Calculated properties

NH2- and NH-covered beta-phase Si3N4(0001) (6.0 and 6.0 per nm², respectively), N atom (in C7H14HfN3; bonded to 2 H, N and Hf; donating an H bond to N) of the adsorbed product of the step N-Hf(C5H5)(NMe2)2* + N2H4 → N-Hf(C5H5)(NMe2)(NHNH2)* + HNMe2 (earlier: HfCp(NMe2)3 binds at N-H and loses NMe2 as HNMe2), 0.67 nm⁻² coverage; PBEsol ΔSCF on r2SCAN+rVV10 geometries (remark: its lab check passed, but had no case like this; the product may have lower forms); core-level N 1s binding energy (from the vacuum level of the adsorbate-free surface, calibrated to one measured line) 404.65 eV; core-level N 1s binding-energy shift (relative to the substrate's own line) 4.10 eV
Ru(0001) slab with an ordered (2×2) overlayer of O adatoms in threefold hcp positions (¼ monolayer), N atom (bonded to 2 C and Hf; one of 2 alike) of intact adsorbed HfCp(NMe2)3, 0.99 nm⁻² coverage; r2SCAN ΔSCF on r2SCAN+rVV10 geometries (remark: its lab check passed, but had no case like this; the hole is probably overscreened in this small cell); core-level N 1s binding energy (from the Fermi level, calibrated to one measured line) 397.70 eV
α-cristobalite SiO2(101) with 4.9 single silanols per nm², N atom (in a molecule with no bond to the surface; bonded to 2 C and Hf; one of 4 alike) of intact adsorbed Hf(NEtMe)4, coverage 0.61 per nm²; HSE06 ΔSCF on r2SCAN+rVV10 geometries (remark: its lab check passed, but had no case like this; at best metastable, as a reacted form is lower); core-level N 1s binding energy (from the vacuum level of the adsorbate-free surface, calibrated to one measured line) 403.00 eV
AlN(10-10), with one F on each top Al and one H on each top N, surface N atom (bonded to 4 Al; 2.5 Å below the surface's top heavy atom; one of 6 alike); r2SCAN ΔSCF on r2SCAN+rVV10 geometries (remark: its lab check passed, but had no case like this); core-level N 1s binding energy (from the vacuum level, calibrated to one measured line) 403.55 eV; core-level N 1s binding-energy shift (relative to the substrate's own line) 0.11 eV; initial-state part of the N 1s shift (relative to the substrate's own line) -0.12 eV; final-state (screening) part of the N 1s shift (relative to the substrate's own line) 0.23 eV